First-principles data

GGA-PBEsol run on Ag3 H2 S1 (#71) finished: DOS within ~0.2 eV of EF = 0.133 states/eV per atom
SCAN run on Al3 Ca2 Mg1 Ni4 (#115) finished: DOS within ~0.2 eV of EF = 0.553 states/eV per atom
r2SCAN+SOC run on Co1 Ge2 (#136), biaxial ε∥ = +1%, (001) plane finished: DOS within ~0.2 eV of EF = 0.463 states/eV per atom
optB88-vdW run on Ni1 Pd1 Si4 Ti2 (#6), constrained to the Hf2PdNiSi4 lattice finished: DOS within ~0.2 eV of EF = 0.642 states/eV per atom
optPBE-vdW run on Al5 Co4 Mo1 (#123), biaxial ε∥ = -1.2%, (001) plane finished: DOS within ~0.2 eV of EF = 0.619 states/eV per atom, E_strained − E_unstrained = 0.939 meV atom⁻¹, average in-plane stress (σxx + σyy)/2 (tensile > 0) = -0.921 GPa
SCAN+rVV10 run on As1 S1 (#225) finished: DOS within ~0.2 eV of EF = 0.627 states/eV per atom, mean carrier speed at the Fermi energy = 11.66 10⁵ m/s, ΔE relative to C2/c = 362.8 meV atom⁻¹
r²SCAN run on Mo2 Ta2 W3 (#166), biaxial ε∥ = -2%, (0001) plane finished: DOS within ~0.2 eV of EF = 0.341 states/eV per atom, E_strained − E_unstrained = 15.23 meV atom⁻¹, average in-plane stress (σxx + σyy)/2 (tensile > 0) = -7.669 GPa
mTASK run on Ge1 Pb1 Si1 (#164), biaxial ε∥ = -2.4%, (0001) plane finished: DOS within ~0.2 eV of EF = 0.282 states/eV per atom
r²SCAN run on Cu1 Hg1 Ta1 (#129) finished: DOS within ~0.2 eV of EF = 0.556 states/eV per atom
r²SCAN run on Al5 Ni4 (#2) finished: DOS within ~0.2 eV of EF = 0.310 states/eV per atom
r²SCAN run on Cr5 Se4 (#87) (remark: doubtful: the average over energy may be far from the value at the Fermi level itself, and can even change the other way) finished: DOS within ~0.2 eV of EF = 0.376 states/eV per atom
DFT-LDA run on Al3 Hf2 Ti2 (#191), ε_[1-100] = +3%, uniaxial finished: DOS within ~0.2 eV of EF = 0.532 states/eV per atom
r²SCAN run on Al1 Mn1 (#221), ε_[111] = -1.5%, uniaxial finished: DOS within ~0.2 eV of EF = 0.515 states/eV per atom, mean carrier speed at the Fermi energy = 5.612 10⁵ m/s, spin polarisation in the vicinity of the Fermi level = -34.56 %, maximum spin magnetic moment on a single atom = 3.160 μ_B [lab value: unstrained Al1 Mn1 (τ, P4/mmm): ordered moment 1.94 μB (for Mn)]
optB88-vdW run on Co2 Ni1 Rh1 W2 (#5), biaxial ε∥ = -0.8%, (001) plane finished: DOS within ~0.2 eV of EF = 1.018 states/eV per atom
GGA-PBEsol run on Ga1 Hf2 Mn3 (#166), external pressure of 5 GPa finished: DOS within ~0.2 eV of EF = 0.928 states/eV per atom
DFT-LDA run on Y2ScInN (P4/mmm) finished: DOS within ~0.2 eV of EF = 0.455 states/eV per atom
HSE run on Ir6 Sc1 V1 (#123), +2.25% [100]/[001] shear strain finished: DOS within ~0.2 eV of EF = 0.507 states/eV per atom
N12 run on Cr1 Ni6 Y1 (#123) finished: DOS within ~0.2 eV of EF = 0.749 states/eV per atom, spin polarisation in the vicinity of the Fermi level = 76.29 %, maximum spin magnetic moment on a single atom = 1.580 μ_B
DFT-LDA run on Cu2 Ta1 (#227) finished: DOS within ~0.2 eV of EF = 1.695 states/eV per atom
optPBE-vdW run on Au1 V1 (#123) (remark: not the ground state; doubtful) finished: DOS within ~0.2 eV of EF = 1.389 states/eV per atom, mean carrier speed at the Fermi energy = 3.273 10⁵ m/s, isotropic shear modulus μ (Hill approximation) = 54.30 GPa, aggregate Young's modulus Y (VRH) = 147.3 GPa, elastic stiffness c11 = 224.1 GPa, elastic stiffness c12 = 121.0 GPa
r²SCAN run on Ag1 Ni1 Sn1 (#216) finished: DOS within ~0.2 eV of EF = 0.505 states/eV per atom, mean carrier speed at the Fermi energy = 8.614 10⁵ m/s, isotropic shear modulus μ (Hill approximation) = 26.15 GPa, aggregate Young's modulus Y (VRH) = 72.49 GPa, elastic stiffness c11 = 146.5 GPa, elastic stiffness c12 = 86.25 GPa
HSEsol run on Ga2 In2 La2 O1 (#139) (remark: doubtful: the average over energy may be far from the value at the Fermi level itself, and can even change the other way) finished: DOS within ~0.2 eV of EF = 0.448 states/eV per atom
v2-sregTM run on Al2 Cu4 Ni1 Ti1 (#47), biaxial ε∥ = +2%, (010) plane finished: DOS within ~0.2 eV of EF = 0.584 states/eV per atom
DFT-LDA run on full-Heusler MnFe2Si, +3% biaxial strain in (001), no Poisson relaxation finished: DOS within ~0.2 eV of EF = 0.975 states/eV per atom, mean carrier speed at the Fermi energy = 1.340 10⁵ m/s, spin polarisation in the vicinity of the Fermi level = 95.84 %, maximum spin magnetic moment on a single atom = 2.416 μ_B, E_strained − E_unstrained = 30.67 meV atom⁻¹, average in-plane stress (σxx + σyy)/2 (tensile > 0) = 15.28 GPa
rev-vdW-DF2 run on Pt2 S3 Se3 Ta1 (#8), biaxial ε∥ = +1.2%, (100) plane finished: DOS within ~0.2 eV of EF = 0.498 states/eV per atom, E_strained − E_unstrained = 1.389 meV atom⁻¹, average in-plane stress (σxx + σyy)/2 (tensile > 0) = 0.885 GPa
HSE06+D3(BJ) run on Hf2S3Se (Fmm2), at 12 GPa finished: DOS within ~0.2 eV of EF = 0.316 states/eV per atom
r2SCAN+rVV10 run on C2 Mo2 N3 Si3 (#160), external pressure of 16 GPa finished: DOS within ~0.2 eV of EF = 0.192 states/eV per atom
MS-PBEl run on Hf1 Ti5 (#38) finished: DOS within ~0.2 eV of EF = 0.988 states/eV per atom
LDA (VWN) run on Ce1 In1 Zn1 (#194), biaxial ε∥ = +2.25%, (11-20) plane finished: DOS within ~0.2 eV of EF = 2.868 states/eV per atom, spin polarisation in the vicinity of the Fermi level = 62.38 %, maximum spin magnetic moment on a single atom = 0.625 μ_B
vdW-DF-cx run on Mn1 Te4 Ti1 (#164), +3% biaxial strain in (0001), no Poisson relaxation finished: DOS within ~0.2 eV of EF = 0.645 states/eV per atom, spin polarisation in the vicinity of the Fermi level = 9.92 %, maximum spin magnetic moment on a single atom = 3.168 μ_B
TM run on palladosilicide (Pd2Si), ε_[11-20] = +1.5%, uniaxial finished: DOS within ~0.2 eV of EF = 0.210 states/eV per atom
MS1 run on Au2 Mn1 Sn1 (#225), ε_[111] = +1.5%, uniaxial finished: DOS within ~0.2 eV of EF = 0.256 states/eV per atom, mean carrier speed at the Fermi energy = 9.459 10⁵ m/s, spin polarisation in the vicinity of the Fermi level = -32.83 %, maximum spin magnetic moment on a single atom = 4.165 μ_B